monoclinic MgBe2S3(010) (Cc), 16.4 Å thin film by HLE17 => electron affinity 3.11 eV
rhombohedral Ti2InS (R3m), O_{i} (q = 0), 28-atom simulation cell, with respect to the elemental phases by GGA-PBEsol => formation energy -2.97 eV
monoclinic MgCdHg3Te5 (Cm), P_{Te} (next to 3 Cd and 1 Hg), 1-in-15 replacement by r²SCAN => substitution energy 1.42 eV
orthorhombic CaCuBi(010) (Pnma), 11.5 Å thin film by MS1 => ionization energy 3.43 eV
orthorhombic LiLaGe2 (Pnma), V_{Li} (q = 0), simulation box of 32 atoms by r²SCAN => mean outward shift of the defect site's first shell of neighbours -0.026 Å, largest shift of a host atom 0.054 Å
orthorhombic PbO2 (Pnma) by HSE (remark: doubtful: the average over energy may be far from the value at the Fermi level itself, and can even change the other way) => density of states within about 0.4 eV of the Fermi level 0.145 states/eV per atom
Au2Ag6Sb (Immm), (010) surface, 4.3 Å film by HISS => work function 3.97 eV
LiZrRhSn (F-43m), (110) surface, 4.5 Å film by r²SCAN+rVV10 => ionization energy 3.16 eV
tetragonal Mn2FeAl3 (P4/mmm), Pb_{Al} (13-fold site), 1-in-12 replacement by r²SCAN+rVV10 (remark: doubtful: it includes the strain energy of another functional's geometry) => substitution energy 2.77 eV
Ge3Si4 (I-4m2), neutral Ge vacancy (site 4 of 4), 28-atom cell, Ge-rich by r²SCAN => formation energy 3.61 eV
tetragonal Ir5GaAl4 (P4/mmm), V_{Al} (q = 0) (site 2 of 2), 40-atom simulation cell, with respect to the elemental phases by r²SCAN (remark: doubtful) => formation energy 1.69 eV
monoclinic Cd5SSe3Te (Cm), S_{Se} (q = 0) (site 2 of 3), 30-atom simulation cell, with respect to the elemental phases by PET-MAD-S 1.6+D3(BJ) (machine-learned potential) => formation energy -0.18 eV
CaAuAgIn (F-43m), (110) surface, 9.8 Å film by r²SCAN => surface energy 0.70 J/m2
orthorhombic Rb2MgClBr3 (Immm) by r²SCAN => volume 32.4 Å³/atom
orthorhombic LaPTe(010) (Pnma), 6.0 Å thin film by HSEsol (remark: doubtful: it includes the strain energy of another functional's geometry) => surface energy 1.06 J/m2
rock-salt PbSe (Fm-3m), Te substituting for Pb, 1 in 16 by rev-vdW-DF2 (remark: doubtful) => substitution energy 1.79 eV
monoclinic Cd4I5Br3 (Pm) by MS-PBEl (remark: doubtful: it includes the strain energy of another functional's geometry) => formation energy -0.68 eV/atom
orthorhombic SnGe15 (Amm2), V_{Ge} (q = 0) (site 9 of 11), 32-atom cell, Sn-rich growth conditions by HSE (remark: doubtful: it includes the strain energy of another functional's geometry) => formation energy 3.08 eV
tetragonal Mg2InGa (P4/mmm), V_{Ga} (q = 0), 32-atom simulation cell, with respect to the elemental phases by revTPSS (remark: doubtful: it includes the strain energy of another functional's geometry) => formation energy 0.88 eV
monoclinic Cs4RuO4(010) (C2/m), 6.6 Å thin film by HSE => largest spin moment on one atom 1.082 μB
triclinic CsPbSe3 (P-1) by GGA-PBEsol (remark: doubtful) => mean electron effective mass 0.36 m_e
orthorhombic Ti3Fe5RuSi3 (Imm2) by HISS+SOC => calculated band gap 2.06 eV
wurtzite-kesterite Cu2ZnSiS4, Ge_{Si}, 1-in-4 replacement by optPBE-vdW (remark: doubtful: it includes the strain energy of another functional's geometry) => substitution energy 0.87 eV
orthorhombic RbKPtTe2(100) (Imm2), 10.0 Å thin film by optB86b-vdW (remark: doubtful: it includes the strain energy of another functional's geometry) => surface energy 0.78 J/m2